Relaxed structures from a DFT study of these cases:
- an O vacancy with added N near the interface of amorphous Al2O3 on β-Ga2O3(-201)
- an O vacancy near the interface of amorphous Al2O3 on β-Ga2O3(-201)

They can include metastable forms and reference structures, such as a clean host or a free molecule. Learned potentials proposed many of the starting structures, and made any amorphous part.

A periodic cell (Al48Ga60NO161, charge +3, net moment 2 μB), relaxed in r2SCAN:
270
Lattice="10.5862 0 0 0.3246 10.5813 0 0 0 25.3893" pbc="T T T"
Al 9.603 5.81 0.009
Al 0.445 9.913 0.09
Ga 5.939 8.672 0.152
Ga 3.652 6.684 0.261
Ga 7.718 0.156 0.369
Ga 9.908 2.239 0.544
Ga 1.668 4.289 0.46
O 3.362 4.879 0.824
O 5.419 6.964 0.811
O 7.574 9.089 1.032
O 9.495 0.493 1.135
O 1.017 2.689 1.082
O 0.415 5.579 1.121
O 4.749 10.002 1.064
O 6.691 1.562 1.161
O 6.143 4.115 1.242
O 8.381 6.214 1.227
O 3.872 1.933 1.27
O 2.574 7.743 1.282
O 10.468 8.534 1.326
O 1.798 10.462 1.325
O 8.806 3.435 1.419
Ga 6.411 5.942 2.106
Ga 4.303 3.818 2.156
Ga 8.653 8.062 2.229
Ga 3.184 9.303 2.191
Ga 2.076 1.631 2.281
Ga 1.031 7.221 2.299
Ga 5.017 0.832 2.455
Ga 7.261 2.938 2.511
Ga 9.362 5.008 2.543
Ga 10.817 10.13 2.673
O 2.744 3.242 3.186
O 4.903 5.353 3.183
O 7.088 7.409 3.19
O 3.284 0.397 3.313
O 5.5 2.54 3.339
O 9.887 6.764 3.298
O 7.65 4.672 3.382
O 2.07 6.058 3.444
O 4.272 8.222 3.411
O 1.474 8.863 3.43
O 0.58 1.124 3.457
O 9.224 9.491 3.452
O 6.446 10.291 3.47
O 8.321 1.79 3.584
O 10.52 3.949 3.562
Ga 3.761 6.546 4.014
Ga 5.957 8.588 4.047
Ga 1.645 4.395 4.107
Ga 7.767 0.143 4.176
Ga 9.988 2.303 4.189
Ga 3.186 0.53 5.195
Ga 5.372 2.663 5.22
Ga 7.552 4.785 5.249
Ga 9.752 6.898 5.181
Ga 1.376 8.966 5.287
O 4.898 0.962 5.706
O 7.077 3.086 5.749
O 9.269 5.209 5.732
O 0.856 7.285 5.757
O 3.07 9.434 5.758
O 4.212 3.86 5.94
O 3.658 6.631 5.897
O 5.853 8.738 5.913
O 7.675 0.278 6.006
O 2.043 1.734 5.958
O 9.859 2.406 6.019
O 1.483 4.503 5.957
O 6.396 5.985 5.952
O 8.596 8.078 5.955
O 10.78 10.188 5.977
Ga 0.494 1.148 7.002
Ga 8.097 2.04 7.038
Ga 2.672 3.266 6.985
Ga 10.283 4.155 7.017
Ga 4.846 5.395 6.958
Ga 1.894 6.245 6.992
Ga 7.044 7.506 6.973
Ga 4.091 8.365 6.976
Ga 9.224 9.606 6.998
Ga 6.248 10.496 6.995
O 9.311 0.783 8.013
O 6.536 1.457 8.014
O 0.915 2.906 8.005
O 8.722 3.584 8.027
O 3.105 5.029 7.997
O 0.342 5.671 8.021
O 5.278 7.137 7.986
O 2.521 7.793 7.979
O 7.455 9.24 7.999
O 4.707 9.908 7.991
O 1.535 0.073 8.219
O 3.718 2.198 8.203
O 5.888 4.33 8.212
O 8.08 6.433 8.217
O 10.263 8.534 8.223
Ga 3.23 0.52 8.773
Ga 5.394 2.658 8.798
Ga 7.569 4.774 8.816
Ga 9.769 6.86 8.806
Ga 1.373 8.973 8.786
Ga 9.203 0.899 9.871
Ga 0.797 3.032 9.866
Ga 2.99 5.138 9.868
Ga 5.182 7.241 9.853
Ga 7.357 9.348 9.862
O 0.316 1.344 10.419
O 2.5 3.453 10.414
O 4.683 5.573 10.441
O 6.872 7.67 10.434
O 9.049 9.793 10.426
O 3.124 0.634 10.63
O 8.047 2.102 10.636
O 10.221 4.226 10.634
O 4.01 8.43 10.61
O 1.257 9.084 10.642
O 6.194 10.559 10.609
O 5.299 2.764 10.658
O 7.475 4.884 10.681
O 1.829 6.326 10.654
O 9.667 6.976 10.669
Ga 1.361 0.265 11.636
Ga 6.488 1.517 11.636
Ga 2.461 7.856 11.649
Ga 4.645 9.974 11.612
Ga 3.54 2.396 11.669
Ga 8.673 3.645 11.658
Ga 5.706 4.512 11.712
Ga 0.266 5.75 11.68
Ga 7.9 6.609 11.719
Ga 10.093 8.718 11.67
O 10.715 10.27 12.645
O 4.745 1.154 12.709
O 1.996 1.788 12.66
O 6.936 3.278 12.737
O 4.14 3.937 12.676
O 6.333 6.046 12.722
O 8.536 8.152 12.673
O 2.888 9.594 12.659
O 7.519 0.442 12.843
O 9.714 2.578 12.849
O 9.12 5.384 12.784
O 0.691 7.508 12.769
O 5.675 8.905 12.834
O 1.303 4.669 12.857
O 3.463 6.829 12.937
Ga 9.22 0.894 13.337
Ga 0.828 2.991 13.387
Ga 5.159 7.256 13.446
Ga 7.368 9.339 13.385
Ga 2.976 5.135 13.451
Al 2.813 9.697 14.42
Al 4.69 1.187 14.501
Al 6.888 3.349 14.525
Al 9.143 5.44 14.603
Al 0.572 7.595 14.571
O 6.313 1.732 15.022
O 4.468 10.131 14.952
O 8.535 3.821 15.126
O 0.194 5.931 15.119
O 2.185 8.187 15.122
O 1.313 0.198 15.158
O 9.093 0.974 15.188
O 0.755 2.887 15.227
O 5.665 4.488 15.216
O 7.276 9.466 15.235
O 3.548 2.284 15.336
O 2.89 5.019 15.264
O 8.02 6.635 15.317
O 5.332 7.348 15.298
O 9.998 8.716 15.36
Al 6.424 6.04 15.894
Al 1.898 1.692 15.972
Al 7.329 0.61 16.076
Al 4.07 3.865 16.085
Al 5.579 9.02 16.137
Al 10.494 10.306 16.142
Al 9.665 2.67 16.215
Al 1.365 5.093 16.416
Al 8.474 8.26 16.38
Al 2.389 8.223 16.902
O 5.698 0.088 17.09
O 0.134 1.296 17.131
O 7.996 2.14 17.184
O 10.479 4.123 17.19
O 8.772 10.147 17.203
O 1.547 6.712 17.335
O 6.766 8.056 17.304
O 3.967 9.011 17.255
O 2.648 4.106 17.418
O 6.909 5.224 17.384
O 1.049 9.33 17.434
O 2.662 0.994 17.502
O 5.095 3.469 17.699
O 9.331 7.173 17.677
Al 4.14 0.113 17.914
Al 6.968 3.409 18.096
Al 1.173 0.305 18.168
Al 8.189 5.955 18.327
Al 0.353 7.4 18.608
Al 7.827 0.622 18.71
Al 3.787 4.086 18.728
Al 10.188 4.101 18.906
O 8.441 4.27 18.989
Al 6.627 8.326 19.052
O 6.632 1.948 19.235
O 4.169 5.552 19.642
O 10.662 5.753 19.561
O 2.082 7.844 19.629
O 7.558 9.693 19.642
O 4.372 0.468 19.676
O 7.47 6.859 19.668
O 4.926 8.372 19.694
O 1.267 0.051 19.852
O 9.155 0.727 19.895
O 0.413 2.848 19.871
O 10.292 8.606 19.898
O 3.429 2.956 20.06
Al 3.628 7.176 20.062
Al 5.197 2.083 20.313
Al 0.134 1.122 20.674
Al 8.993 9.63 20.812
Al 4.41 9.727 20.793
Al 1.871 3.132 20.852
Al 1.281 8.997 20.85
O 5.785 3.74 21.018
Al 4.983 5.325 21.331
Al 0.251 5.861 21.304
Al 7.916 6.566 21.331
O 1.561 4.696 21.697
O 9.133 5.296 21.847
O 4.05 6.903 21.772
O 2.901 9.444 21.772
O 8.629 8.069 21.896
O 10.64 10.29 21.857
O 5.399 1.512 22.018
O 1.35 1.867 21.965
O 6.362 6.293 22.035
O 0.847 7.383 21.985
O 5.54 9.355 22.09
O 8.176 10.553 22.282
Al 6.179 0.097 22.734
O 4.177 4.442 22.725
Al 5.489 3.196 22.802
Al 5.434 7.672 22.819
Al 8.587 4.138 23.138
Al 9.361 0.423 23.202
O 8.716 2.232 23.218
Al 2.562 4.802 23.185
O 6.913 4.05 23.643
Al 3.085 9.441 23.569
Al 1.684 1.74 23.703
Al 0.957 7.415 23.734
Al 8.573 8.271 23.668
O 6.874 7.977 23.988
O 3.03 0.572 24.087
O 1.98 3.435 24.147
O 2.144 6.174 24.223
O 9.851 7.115 24.246
O 4.247 8.194 24.192
O 1.49 9 24.249
O 0.175 1.025 24.351
O 5.16 2.478 24.43
O 9.69 4.371 24.439
O 9.368 9.708 24.407
N 8.174 1.955 24.474
O 6.282 10.579 24.507
Al 4.467 0.989 25.171
Al 6.625 3.084 25.22

A periodic cell (Al48Ga60NO161, charge -1), relaxed in r2SCAN:
270
Lattice="10.5862 0 0 0.3246 10.5813 0 0 0 25.3893" pbc="T T T"
Al 0.474 9.943 0.003
Ga 5.99 8.697 0.116
Ga 3.692 6.648 0.206
Ga 9.816 2.245 0.333
Ga 7.846 0.205 0.413
Ga 1.683 4.211 0.445
O 3.379 4.841 0.814
O 5.464 6.94 0.774
O 7.626 9.109 1.017
O 0.957 2.654 1.074
O 6.237 4.007 1.132
O 0.417 5.517 1.082
O 4.772 9.929 1.125
O 9.638 0.422 1.206
O 3.872 1.909 1.229
O 8.398 6.15 1.169
O 2.634 7.667 1.299
O 10.502 8.456 1.319
O 1.881 10.411 1.319
O 6.609 1.374 1.364
O 8.873 3.401 1.508
Ga 6.473 5.878 2.009
Ga 4.347 3.745 2.075
Ga 2.071 1.587 2.206
Ga 1.049 7.164 2.236
Ga 8.699 8.035 2.159
Ga 3.233 9.263 2.157
Ga 5.082 0.773 2.423
Ga 7.274 2.883 2.452
Ga 9.389 4.947 2.507
Ga 10.859 10.091 2.626
O 4.941 5.308 3.11
O 7.13 7.366 3.147
O 2.759 3.202 3.154
O 3.33 0.386 3.302
O 5.491 2.548 3.342
O 9.901 6.702 3.273
O 7.65 4.649 3.367
O 2.077 6.025 3.448
O 4.291 8.184 3.44
O 1.502 8.818 3.413
O 0.644 1.062 3.503
O 9.272 9.427 3.473
O 8.319 1.766 3.625
O 10.53 3.938 3.622
O 6.448 10.247 3.563
Ga 3.792 6.487 3.948
Ga 5.997 8.521 4.021
Ga 7.804 0.09 4.148
Ga 10.015 2.256 4.132
Ga 1.675 4.346 4.077
Ga 3.2 0.528 5.147
Ga 9.758 6.886 5.13
Ga 5.381 2.656 5.188
Ga 7.559 4.772 5.204
Ga 1.39 8.955 5.244
O 4.892 0.974 5.74
O 7.071 3.092 5.773
O 9.258 5.218 5.75
O 0.849 7.286 5.759
O 3.069 9.445 5.766
O 1.505 4.492 5.948
O 3.672 6.607 5.87
O 5.866 8.706 5.913
O 7.695 0.258 6.001
O 2.073 1.72 5.974
O 9.878 2.389 5.997
O 4.229 3.847 5.95
O 6.413 5.966 5.955
O 8.613 8.055 5.962
O 10.803 10.164 5.992
Ga 4.857 5.387 6.946
Ga 4.107 8.354 6.937
Ga 0.51 1.138 6.98
Ga 8.116 2.027 7.005
Ga 2.688 3.256 6.98
Ga 10.296 4.144 6.979
Ga 1.908 6.235 6.954
Ga 7.058 7.491 6.965
Ga 9.239 9.591 6.985
Ga 6.262 10.485 6.968
O 9.325 0.78 8.007
O 6.56 1.442 8.016
O 0.925 2.905 7.997
O 8.744 3.568 8.023
O 3.115 5.03 7.994
O 0.359 5.658 8.014
O 5.282 7.127 7.983
O 2.537 7.781 7.965
O 7.465 9.233 7.996
O 4.727 9.891 7.99
O 1.546 0.073 8.226
O 3.729 2.199 8.221
O 5.897 4.327 8.221
O 8.088 6.429 8.228
O 10.273 8.53 8.229
Ga 3.248 0.509 8.758
Ga 5.416 2.647 8.786
Ga 7.586 4.76 8.8
Ga 9.787 6.85 8.789
Ga 1.389 8.966 8.767
Ga 0.79 3.057 9.85
Ga 5.174 7.265 9.843
Ga 9.197 0.924 9.856
Ga 2.983 5.165 9.856
Ga 7.35 9.377 9.852
O 0.307 1.372 10.412
O 2.49 3.484 10.408
O 4.673 5.601 10.441
O 6.862 7.699 10.427
O 9.039 9.823 10.419
O 5.863 0.004 10.608
O 3.124 0.649 10.622
O 8.04 2.125 10.63
O 10.217 4.253 10.627
O 4.007 8.453 10.615
O 1.258 9.102 10.63
O 5.298 2.784 10.653
O 7.474 4.904 10.671
O 1.829 6.354 10.659
O 9.67 7.003 10.658
Ga 1.356 0.292 11.621
Ga 6.483 1.54 11.643
Ga 4.643 9.996 11.621
Ga 3.535 2.422 11.655
Ga 8.668 3.67 11.654
Ga 5.702 4.541 11.705
Ga 0.26 5.779 11.679
Ga 7.893 6.644 11.704
Ga 2.456 7.887 11.658
Ga 10.087 8.748 11.659
O 1.989 1.821 12.635
O 10.709 10.298 12.626
O 4.733 1.183 12.708
O 6.932 3.31 12.734
O 4.131 3.968 12.664
O 6.327 6.08 12.704
O 8.53 8.187 12.664
O 2.876 9.623 12.663
O 7.52 0.46 12.833
O 9.715 2.595 12.829
O 1.3 4.694 12.847
O 9.12 5.431 12.765
O 0.687 7.551 12.781
O 5.684 8.925 12.829
O 3.463 6.861 12.945
Ga 9.22 0.914 13.344
Ga 0.825 3.015 13.386
Ga 7.368 9.365 13.414
Ga 2.969 5.165 13.451
Ga 5.162 7.285 13.462
Al 2.788 9.749 14.434
Al 4.665 1.224 14.512
Al 6.887 3.395 14.533
Al 9.137 5.514 14.588
Al 0.561 7.659 14.597
O 4.447 10.165 14.93
O 6.293 1.774 14.987
O 1.293 0.271 15.131
O 8.547 3.894 15.06
O 0.188 5.99 15.105
O 9.084 0.997 15.178
O 0.74 2.942 15.214
O 5.667 4.547 15.202
O 2.161 8.255 15.158
O 3.523 2.325 15.346
O 2.882 5.067 15.259
O 8.011 6.695 15.306
O 5.332 7.388 15.308
O 7.262 9.506 15.252
O 9.983 8.773 15.392
Al 6.434 6.087 15.919
Al 1.852 1.735 16.006
Al 7.3 0.696 16.114
Al 4.062 3.912 16.093
Al 9.638 2.756 16.205
Al 5.559 9.069 16.161
Al 10.498 10.375 16.168
Al 1.356 5.17 16.439
Al 8.458 8.309 16.427
O 5.633 0.146 17.045
O 7.965 2.287 17.035
Al 2.332 8.329 16.97
O 0.105 1.399 17.112
O 10.475 4.194 17.178
O 3.945 9.063 17.247
O 8.717 10.221 17.23
O 1.497 6.796 17.333
O 6.746 8.094 17.333
O 2.646 4.181 17.417
O 6.932 5.259 17.388
O 1.036 9.488 17.438
O 2.6 1.052 17.539
O 5.092 3.524 17.654
O 9.309 7.198 17.695
Al 4.085 0.153 17.911
Al 6.974 3.41 18.086
Al 1.066 0.455 18.289
Al 8.215 5.945 18.361
Al 3.806 4.12 18.717
Al 0.327 7.419 18.695
Al 7.797 0.527 18.829
Al 10.22 4.103 18.916
O 8.465 4.252 18.973
O 6.627 1.908 19.148
Al 6.626 8.269 19.114
O 4.158 5.574 19.639
O 10.704 5.746 19.551
O 2.099 7.917 19.6
O 4.368 0.445 19.655
O 7.481 6.802 19.715
O 4.919 8.347 19.696
O 7.548 9.628 19.704
O 0.476 2.867 19.833
O 9.156 0.692 19.874
O 10.298 8.586 19.912
O 1.179 0.173 19.95
O 3.479 2.934 19.98
Al 3.6 7.188 20.105
Al 5.212 2.066 20.26
Al 1.938 3.064 20.813
Al 4.417 9.717 20.794
Al 10.529 1.265 20.919
O 5.794 3.728 20.922
Al 1.225 9.112 20.852
Al 9.064 9.603 20.885
Al 5.02 5.309 21.321
Al 0.317 5.815 21.308
Al 7.988 6.484 21.396
O 1.657 4.653 21.663
O 9.239 5.228 21.821
O 4.086 6.87 21.783
O 2.92 9.424 21.763
O 1.59 1.818 21.945
O 8.653 8.018 21.917
O 10.603 10.232 21.904
O 5.409 1.478 21.954
O 0.912 7.32 21.99
O 6.399 6.246 22.056
O 5.557 9.318 22.068
O 9.521 2.219 22.209
O 8.148 10.534 22.307
Al 5.598 3.143 22.73
O 4.274 4.405 22.732
Al 6.168 0.074 22.751
Al 5.493 7.648 22.821
Al 8.888 3.717 22.913
Al 2.638 4.745 23.168
Al 9.227 0.685 23.267
O 7.162 3.773 23.417
Al 3.12 9.405 23.559
Al 1.745 1.701 23.672
Al 0.989 7.367 23.728
Al 8.647 8.289 23.669
O 6.932 7.963 23.983
O 3.073 0.528 24.091
O 2.062 3.393 24.148
O 2.203 6.125 24.205
O 9.882 7.034 24.233
O 4.279 8.143 24.178
O 0.29 0.971 24.342
O 1.561 8.928 24.273
O 5.269 2.434 24.386
O 9.75 4.193 24.4
O 9.473 9.684 24.378
O 6.139 10.481 24.485
N 8.264 1.697 24.683
Al 4.495 0.99 25.136
Al 6.848 2.909 25.056
Al 9.598 5.673 25.31

A periodic cell (Al48Ga60NO161, net moment 1 μB), relaxed in r2SCAN:
270
Lattice="10.5862 0 0 0.3246 10.5813 0 0 0 25.3893" pbc="T T T"
Al 0.453 9.947 -0.002
Ga 5.953 8.658 0.123
Ga 3.668 6.65 0.224
Ga 9.851 2.317 0.312
Ga 7.76 0.128 0.353
Ga 1.679 4.242 0.426
O 3.368 4.851 0.827
O 5.437 6.929 0.794
O 7.579 9.074 1.032
O 9.539 0.492 1.12
O 0.96 2.683 1.068
O 0.402 5.535 1.081
O 4.747 9.952 1.096
O 3.861 1.908 1.24
O 6.192 4.023 1.173
O 8.381 6.154 1.174
O 6.624 1.43 1.278
O 2.602 7.695 1.284
O 10.473 8.507 1.31
O 1.821 10.436 1.308
O 8.829 3.421 1.465
Ga 6.446 5.888 2.046
Ga 4.322 3.763 2.102
Ga 2.053 1.609 2.216
Ga 1.029 7.191 2.245
Ga 8.674 8.032 2.18
Ga 3.195 9.28 2.168
Ga 5.051 0.796 2.426
Ga 7.269 2.907 2.492
Ga 9.373 4.963 2.505
Ga 10.818 10.117 2.601
O 4.922 5.312 3.139
O 2.744 3.209 3.163
O 7.109 7.371 3.164
O 3.296 0.387 3.295
O 5.49 2.533 3.339
O 9.886 6.728 3.268
O 7.643 4.658 3.373
O 2.063 6.038 3.434
O 4.276 8.193 3.419
O 1.475 8.842 3.401
O 9.243 9.461 3.442
O 0.598 1.082 3.462
O 6.437 10.26 3.516
O 8.309 1.774 3.61
O 10.516 3.943 3.594
Ga 3.772 6.504 3.965
Ga 5.973 8.541 4.022
Ga 9.997 2.273 4.148
Ga 1.655 4.364 4.079
Ga 7.779 0.107 4.155
Ga 9.746 6.891 5.14
Ga 3.183 0.528 5.154
Ga 5.367 2.656 5.199
Ga 7.547 4.779 5.222
Ga 1.37 8.964 5.241
O 4.883 0.965 5.718
O 9.255 5.216 5.735
O 0.843 7.288 5.743
O 3.057 9.438 5.75
O 7.064 3.089 5.757
O 4.213 3.851 5.941
O 1.489 4.497 5.943
O 3.657 6.614 5.871
O 8.596 8.066 5.947
O 5.851 8.717 5.904
O 7.676 0.264 5.997
O 2.05 1.725 5.958
O 9.863 2.396 5.998
O 6.396 5.974 5.95
O 10.782 10.175 5.977
Ga 4.843 5.39 6.95
Ga 4.089 8.359 6.944
Ga 0.495 1.141 6.984
Ga 8.099 2.032 7.014
Ga 2.672 3.258 6.977
Ga 10.283 4.149 6.988
Ga 1.893 6.241 6.96
Ga 7.044 7.498 6.965
Ga 9.225 9.596 6.987
Ga 6.246 10.489 6.974
O 9.31 0.781 8.004
O 6.54 1.449 8.006
O 0.913 2.905 7.994
O 8.725 3.576 8.015
O 3.101 5.029 7.989
O 0.344 5.665 8.006
O 5.27 7.131 7.979
O 2.521 7.785 7.96
O 7.452 9.235 7.991
O 4.708 9.897 7.98
O 1.535 0.07 8.213
O 3.717 2.196 8.205
O 5.887 4.325 8.21
O 8.079 6.429 8.214
O 10.264 8.529 8.216
Ga 3.232 0.511 8.761
Ga 5.398 2.651 8.789
Ga 7.571 4.766 8.804
Ga 9.772 6.854 8.792
Ga 1.375 8.967 8.771
Ga 5.167 7.257 9.845
Ga 9.192 0.914 9.86
Ga 0.785 3.047 9.854
Ga 2.977 5.156 9.858
Ga 7.344 9.367 9.854
O 0.304 1.36 10.405
O 2.488 3.471 10.402
O 4.669 5.589 10.434
O 6.859 7.687 10.421
O 9.036 9.81 10.413
O 3.116 0.642 10.621
O 8.033 2.117 10.625
O 10.21 4.244 10.623
O 3.999 8.445 10.61
O 1.251 9.095 10.629
O 6.18 10.577 10.603
O 5.29 2.776 10.652
O 7.467 4.897 10.67
O 1.821 6.345 10.655
O 9.663 6.994 10.657
Ga 1.35 0.282 11.625
Ga 6.478 1.531 11.64
Ga 4.638 9.987 11.619
Ga 3.528 2.413 11.659
Ga 8.663 3.66 11.653
Ga 5.695 4.532 11.707
Ga 0.255 5.768 11.679
Ga 7.886 6.634 11.708
Ga 2.451 7.876 11.656
Ga 10.081 8.738 11.662
O 1.982 1.811 12.636
O 10.703 10.288 12.626
O 4.729 1.172 12.707
O 6.926 3.298 12.731
O 4.125 3.958 12.664
O 6.321 6.069 12.704
O 8.525 8.176 12.663
O 2.872 9.612 12.661
O 7.515 0.45 12.83
O 9.71 2.584 12.828
O 1.295 4.682 12.845
O 9.115 5.417 12.767
O 0.682 7.537 12.777
O 5.678 8.914 12.826
O 3.458 6.849 12.941
Ga 9.214 0.904 13.343
Ga 0.819 3.004 13.387
Ga 7.362 9.354 13.409
Ga 2.963 5.154 13.451
Ga 5.156 7.274 13.461
Al 2.791 9.732 14.431
Al 4.666 1.208 14.511
Al 6.884 3.379 14.529
Al 9.137 5.492 14.59
Al 0.562 7.639 14.592
O 4.449 10.149 14.935
O 6.294 1.757 14.992
O 1.294 0.246 15.138
O 8.543 3.871 15.068
O 0.188 5.97 15.108
O 9.085 0.981 15.18
O 0.738 2.918 15.216
O 5.664 4.529 15.202
O 2.165 8.233 15.151
O 3.524 2.307 15.347
O 2.879 5.048 15.26
O 8.012 6.676 15.309
O 5.332 7.372 15.307
O 7.262 9.49 15.25
O 9.986 8.752 15.39
Al 6.432 6.069 15.916
Al 1.856 1.715 16.004
Al 7.305 0.671 16.108
Al 4.064 3.894 16.089
Al 9.64 2.729 16.205
Al 5.561 9.051 16.16
Al 10.501 10.352 16.165
Al 1.358 5.15 16.438
Al 8.461 8.289 16.42
Al 2.341 8.305 16.957
O 5.643 0.125 17.055
O 0.109 1.372 17.118
O 7.973 2.251 17.058
O 10.477 4.171 17.18
O 8.724 10.196 17.228
O 1.505 6.776 17.337
O 6.749 8.073 17.331
O 3.95 9.042 17.254
O 2.65 4.165 17.424
O 6.931 5.239 17.386
O 1.041 9.453 17.443
O 2.607 1.032 17.541
O 5.096 3.502 17.655
O 9.31 7.181 17.697
Al 4.093 0.135 17.913
Al 6.974 3.392 18.082
Al 1.079 0.421 18.279
Al 8.211 5.929 18.355
Al 3.815 4.1 18.715
Al 0.328 7.404 18.683
Al 7.799 0.526 18.811
Al 10.218 4.087 18.913
O 8.464 4.24 18.98
Al 6.629 8.257 19.106
O 6.626 1.899 19.163
O 10.705 5.729 19.551
O 2.107 7.883 19.622
O 4.371 0.425 19.664
O 4.183 5.542 19.659
O 7.478 6.787 19.715
O 4.927 8.323 19.71
O 7.549 9.619 19.698
O 0.473 2.855 19.848
O 1.177 0.152 19.946
O 9.152 0.675 19.879
O 10.303 8.566 19.915
O 3.496 2.922 19.993
Al 3.614 7.156 20.111
Al 5.218 2.043 20.275
Al 1.948 3.051 20.81
Al 1.235 9.084 20.842
Al 4.417 9.694 20.796
Al 10.541 1.254 20.893
Al 9.06 9.588 20.858
O 5.819 3.692 20.977
Al 5.036 5.274 21.338
Al 0.332 5.802 21.299
Al 7.99 6.471 21.386
O 1.672 4.641 21.663
O 9.246 5.216 21.834
O 4.097 6.84 21.799
O 2.918 9.403 21.766
O 1.593 1.803 21.942
O 8.641 8.01 21.915
O 10.608 10.218 21.907
O 5.395 1.446 21.977
O 0.906 7.304 21.999
O 6.417 6.207 22.082
O 5.55 9.294 22.085
O 9.523 2.199 22.23
O 8.153 10.534 22.305
Al 6.171 0.045 22.743
Al 5.599 3.099 22.763
O 4.296 4.389 22.768
Al 5.488 7.618 22.825
Al 8.92 3.718 22.905
Al 9.285 0.622 23.214
Al 2.652 4.737 23.168
O 7.208 3.644 23.491
Al 3.102 9.386 23.556
Al 1.755 1.692 23.666
Al 0.976 7.35 23.732
Al 8.624 8.264 23.664
O 6.915 7.941 23.994
O 3.071 0.504 24.093
O 2.065 3.384 24.146
O 2.188 6.107 24.217
O 9.863 7.029 24.239
O 4.27 8.136 24.19
O 0.28 0.97 24.331
O 1.53 8.924 24.265
O 5.242 2.408 24.415
O 9.776 4.174 24.412
O 9.413 9.692 24.385
O 6.208 10.482 24.506
N 8.271 1.728 24.652
Al 4.479 0.95 25.156
Al 6.768 2.872 25.192
Al 9.581 5.669 25.319
